Simulation summary

formula  space group  method  cell volume per atom [A^3/atom]
SnCl₄  P2/c, monoclinic  r²SCAN+D3(BJ)  26.6